[HSE06+D3] chalcopyrite magnesium silicon arsenide (space group I4̄2d): ΔE_f = -0.37 eV per atom
[r2SCAN] orthorhombic Bi₂TeO₆ (space group Cmce): magnetic moment = 0.00 Bohr magnetons per atom
[HSE06] tetragonal Ga₂SnTe (space group I4̄2d): magnetic moment = 0.00 Bohr magnetons per atom
[r2SCAN] FeB-type HfB (space group Pnma): E_ads(H) from r2SCAN = -1.20 eV, E_ads(Cl) from r2SCAN = -3.02 eV, hydrogen adsorption energy minus chlorine adsorption energy with the r2SCAN meta-GGA functional = 1.82 eV
[r2SCAN] hexagonal Nb₂MnFe₃ (space group P6₃/mmc): ΔE_f = -0.03 eV per atom
[r2SCAN] hexagonal Ti₄AlC₃ (space group P6₃/mmc), single platinum impurity atom: enthalpy of dissolution per Pt atom = -0.76 eV, heat of solution of platinum at its solubility limit = 1.37 eV, V(cell with one Pt solute) − V(pristine cell) = -1.8 Å³
[r2SCAN] tetragonal MnFe₂Ga₃ (space group P4/mmm): mass density = 7.85 g/cc, decomposition energy (negative if stable) = 33 meV atom⁻¹, cohesive energy (E_coh) = 3.64 eV per atom, density of states at the Fermi energy = 0.41 per eV per atom
[r2SCAN+rVV10] rhombohedral HgTl₂Te (101̄7) surface (space group R3̄m): surface energy per unit area = 0.33 J/m2
[r2SCAN] B27-titanium monoboride (001) surface: surface energy per unit area = 3.05 J/m2
[r2SCAN] orthorhombic Y₃CuSi₂ (space group Pnma): average energy of a set of vacancies = 1.79 eV
[HSE06] YTa3N6 (space group P21/m): computed min. direct gap = 0.97 eV
[r2SCAN+U] triclinic Ni₉O₁₀ (space group P1̄): ΔV/V_0 on Li insertion = 0.7 %, average open-circuit voltage (OCV) for Li insertion = 3.84 V, energy above competing phases after full Li insertion = 16 meV atom⁻¹, average binding energy of interstitial Li = 3.84 eV